Computed values

Experimentally, unstrained HgSe (zinc blende, F-43m) has a hole mass of 0.78 m_e. cinnabar-type HgSe (+2.4% [11-20]/[1-100] shear strain) was studied in optB88-vdW, where its hole effective mass m_h* harmonically averaged over directions equals 1.622 mₑ.
As measured, P (black phosphorus, Cmce) has an electron mass of 0.33 m_e (single crystal, cyclotron mass, field perpendicular to ac plane, 10.4 meV, cyclotron resonance). P [R-3m, #166] was studied in r2SCAN+D3(BJ), where its CBM effective mass equals 0.44 mₑ.
Within SOGGA, PuS [P63/mmc, #194] (NiAs-type starting geometry) is found to have a density of states within about 0.2 eV of the Fermi energy of 2.752 states/eV per atom, a Fermi velocity averaged over the Fermi surface of 0.877 10⁵ m/s, a spin polarization around the Fermi energy of 87.46 %, a largest local spin magnetic moment μ_spin of 5.342 μB and a total energy with respect to the Pm-3m structure of -24.66 meV per atom.
Cr4Ru [I4/m, #87] was studied in PBEsol, where its formation energy equals 0.1 eV atom⁻¹.
CrFe3Te4 [P-43m, #215] ((001) in-plane biaxial strain of -2%) was studied in CHGNet 0.3.0 (machine-learned potential), where its strain energy per atom equals 3.728 meV per atom and its ⟨σ_∥⟩ (tension positive) equals -1.506 GPa.
AgAl4Ni2 [R-3m, #166] was studied in r2SCAN+rVV10, where its average volume per atom equals 16 Å³ per atom.
Within HSE06+D3, BiCl5 [P63/mmc] is found to have an average volume per atom of 34 Å³ per atom.
Ga6SSe5 [P3m1, #156] was studied in LDA, where its hole effective mass m_h* harmonically averaged over directions equals 0.238 mₑ.
Within HSE06, Al2CoFeIr2Ti2 [P-4m2, #115] is found to have an average volume per atom of 13 Å³ per atom.
Within B3LYP, O4Pb2Sn [I4/mmm, #139] (3 GPa) is found to have a calculated band gap of 3.6 eV.
Within PET-OMAD-S+D3(BJ) (machine-learned potential), ordered InSe0.5S0.5 [P-3m1, #164] is found to have a softest optical mode frequency at q = 0 (negative if unstable) of 23.49 1/cm.
Zn3PdGa2Al3 [P-62m] was studied in PBEsol (remark: doubtful), where its density of states within about 0.2 eV of the Fermi energy equals 0.335 states/eV per atom.
Within PET-OMat-S (machine-learned potential), Ag2AuNi3Pd3Sn6 [R3, #146] is found to have an elastic constant C44 of 32.22 GPa, a VRH Poisson's ratio of 0.351, a longitudinal sound speed in the polycrystalline material of 3.965 km s⁻¹, a transverse wave speed c_T in a polycrystalline solid of 1.901 km s⁻¹ and a Debye temperature from elastic constants of 240.0 K.
Sr4Hf3O10 [I4/mmm] (at 5 GPa) was studied in r2SCAN, where its hole effective mass m_h* harmonically averaged over directions equals 1.345 mₑ.
As2Ba3OZn [P4/mmm, #123] was studied in PBEsol, where its average volume per atom equals 32 Å³ per atom.
SSeSi [I-4m2, #119] was studied in RPA@r2SCAN, where its relative energy E_rel (reference: Pmm2 ordering) equals -2.066 meV per atom.